DFT results

## InGa4As2Sb3 [I-4m2]
PBE+D3(BJ) results
remark: doubtful: it includes the strain energy of another functional's geometry
formation energy per atom: -0.11 eV atom⁻¹

## InKTe₂ [I4/mcm]
PBE results
formation energy per atom: -0.71 eV atom⁻¹

## ordered InAs₀.₆Sb₀.₄ [C2]
PBE results
formation energy per atom: -0.18 eV atom⁻¹

## ordered Cs₀.₅K₀.₅GeCl₃ [P4/mmm]
r2SCAN results
remark: doubtful: it includes the strain energy of another functional's geometry
formation energy per atom: -1.46 eV atom⁻¹

## ScB₂N₃ [C2/m]
LDA results
remark: doubtful: the cells may differ in a second way, such as a distortion that only some of them made, so their differences needn't come from the stated change
formation energy per atom: -1.27 eV atom⁻¹

## ReWS₂Te₂ [Pmn2₁]
r2SCAN+D3(BJ) results
formation energy per atom: -0.35 eV atom⁻¹

## ordered W₀.₅Mo₀.₅Te₂ [P2₁/m]
r2SCAN results
remark: doubtful: it includes the strain energy of another functional's geometry
formation energy per atom: -0.17 eV atom⁻¹

## Pb2SnTi3O9 [P4/mmm]
SevenNet-l3i5 (machine-learned potential) results
formation energy per atom: -2.25 eV atom⁻¹

## CoFeCdO₄ [Imma]
PBE+U results
formation energy per atom: -1.47 eV atom⁻¹

## VS₂ [Pa3̄]
LDA results
remark: doubtful: it includes the strain energy of another functional's geometry
formation energy per atom: -0.76 eV atom⁻¹

## Tl₂As₂SnS₆ [P3̄]
PET-MAD-S 1.6 (machine-learned potential) results
formation energy per atom: -0.42 eV atom⁻¹

## NbN [P6₃mc]
PBE results
formation energy per atom: -0.78 eV atom⁻¹
experiment: NbN (ε, hexagonal, P63/mmc): formation enthalpy -236.6 kJ/mol

## NiIr₂Mo₂Si₄ [P3m1]
PBE results
remark: doubtful: it includes the strain energy of another functional's geometry
formation energy per atom: -0.18 eV atom⁻¹

## SnSe, ultrathin sheet
SCAN results
remark: doubtful: it includes the strain energy of another functional's geometry
formation energy per atom: -0.31 eV atom⁻¹

## TiSnS₂Se₂, ultrathin sheet
LDA results
remark: doubtful: it includes the strain energy of another functional's geometry
formation energy per atom: -0.73 eV atom⁻¹

## ReWS₂Se₂ [P6̄m2]
PBEsol results
remark: doubtful: it includes the strain energy of another functional's geometry
formation energy per atom: -0.52 eV atom⁻¹

## Ru4Pb3Si [R3]
SCAN results
formation energy per atom: 0.31 eV atom⁻¹

## ordered In₀.₂₅Ga₀.₂₅Al₀.₅Sb [Pmm2]
MACE-MPA-0+D3(BJ) (machine-learned potential) results
formation energy per atom: -0.08 eV atom⁻¹

## ordered W₀.₂₅Mo₀.₇₅Se₀.₂₅Te₁.₇₅ [Pm]
rev-vdW-DF2 results
formation energy per atom: -0.23 eV atom⁻¹

## Ti₂GaCuSe₆ [P4/mmm]
MACE-MPA-0 (machine-learned potential) results
formation energy per atom: -0.26 eV atom⁻¹

## BiAuF₄ [Cmmm]
RPBE results
remark: doubtful: it relaxed to a cell whose proportions differ from the given one's by over 8%
formation energy per atom: -1.64 eV atom⁻¹

## Pb₂Pd [I4/mcm]
WC results
formation energy per atom: -0.21 eV atom⁻¹

## TiSiO4 [Cmmm]
WC results
formation energy per atom: -2.85 eV atom⁻¹

## ZrSrO₂Se [P4/mmm]
r2SCAN+D3(BJ) results
formation energy per atom: -2.83 eV atom⁻¹

## MgCd₂S₂Se [Imm2]
PET-OMat-S (machine-learned potential) results
formation energy per atom: -0.87 eV atom⁻¹

## ordered Sn₀.₅Ge₂.₅N₄ [R3̄m]
PBE results
formation energy per atom: 0.15 eV atom⁻¹

## NiGe₂ [P3̄m1]
PBE results
formation energy per atom: -0.03 eV atom⁻¹

## AlB₆N₇ [Fmm2]
PET-OMat-S+D3(BJ) (machine-learned potential) results
formation energy per atom: -1.20 eV atom⁻¹

## ZrSi [Cmmm]
PBEsol results
formation energy per atom: -0.64 eV atom⁻¹
experiment: ZrSi (phase not stated): formation enthalpy -155 kJ/mol (298 K)

## Co4InAl [P-6m2]
LDA results
formation energy per atom: 0.06 eV atom⁻¹

## BeCdSSe [P3m1]
PBEsol results
formation energy per atom: -0.60 eV atom⁻¹

## GeAl2HfO6 [P4/mmm]
LAK results
remark: doubtful: it includes the strain energy of another functional's geometry
formation energy per atom: -2.60 eV atom⁻¹